DFT results

With ωB97X-D3(BJ), we obtain for gaseous HNEt2 (name: diethylamine) a net Hirshfeld charge on each CH$_{3}$ fragment of 0.01 e, a net Hirshfeld charge on each CH$_{2}$ fragment of 0.04 e and a stockholder (Hirshfeld) charge on the NH group of -0.10 e.

With ωB97X-D3(BJ), we obtain for gaseous tBu⁺ (singlet, cation of: tert-butyl radical) a net Hirshfeld charge on each CH$_{3}$ fragment of 0.26 e and a Hirshfeld partial charge on the carbon bearing no hydrogen of 0.23 e.

With ωB97X-D3(BJ), we obtain for gaseous Et2S2⁺ (doublet, cation of: diethyl disulfide) a net Hirshfeld charge on each CH$_{3}$ fragment of 0.11 e, a net Hirshfeld charge on each CH$_{2}$ fragment of 0.13 e, a net charge on each S atom from Hirshfeld population analysis of 0.26 e, a Hirshfeld N$_{α}$ − N$_{β}$ for each CH$_{3}$ group of 0.02, a Hirshfeld N$_{α}$ − N$_{β}$ for each CH$_{2}$ group of 0.03 and a Hirshfeld spin population ρ$_{spin}$ of each S of 0.46.

Calculations on gaseous iPr⁺ (singlet, cation of: isopropyl radical) with ωB97X-D3(BJ) yield a net Hirshfeld charge on each CH$_{3}$ fragment of 0.32 e and a stockholder (Hirshfeld) charge on the CH group of 0.35 e.

With ωB97X-D3(BJ), we obtain for gaseous CH3CF2CH3 (name: 2,2-difluoropropane) a net Hirshfeld charge on each CH$_{3}$ fragment of 0.04 e, a Hirshfeld partial charge on the carbon bearing no hydrogen of 0.12 e and a net charge on each F atom from Hirshfeld population analysis of -0.10 e.